Simulation summary

TlSbF<sub>6</sub> (thallium hexafluoroantimonate) (#148) was studied in hybrid DFT (HSE06), where its elastic constant C13 equals 5.66 GPa, its elastic constant C33 equals 17.18 GPa, its elastic constant C44 equals 4.27 GPa, its Poisson's ratio (Hill average) equals 0.286, its longitudinal speed of sound in a polycrystal equals 1.833 km/s and its transverse speed of sound in a polycrystal equals 1.003 km/s.
ordered MgSi<sub>0.5</sub>Sn<sub>0.5</sub> (#139) was studied in DFT (PBEsol), where its elastic constant C13 equals 42.34 GPa, its elastic constant C33 equals 99.14 GPa, its elastic constant C44 equals 13.36 GPa, its Drude plasma energy (mean over directions) equals 9.052 eV, its Drude plasma energy (in the basal plane) equals 9.739 eV and its Drude plasma energy (along c) equals 7.489 eV.
Within DFT (PBEsol), BaCdCu (#187) is found to have an elastic constant C13 of 25.40 GPa, an elastic constant C33 of 36.92 GPa, an elastic constant C44 of 13.38 GPa, a Drude plasma energy (mean over directions) of 4.769 eV, a Drude plasma energy (in the basal plane) of 5.155 eV and a Drude plasma energy (along c) of 3.884 eV.
Within DFT (PBEsol), ZrPd2Ag (I4/mmm) is found to have an elastic constant C13 of 141.1 GPa, an elastic constant C33 of 253.7 GPa, an elastic constant C44 of 89.69 GPa, a Drude plasma energy (mean over directions) of 4.468 eV, a Drude plasma energy (in the basal plane) of 4.543 eV and a Drude plasma energy (along c) of 4.314 eV.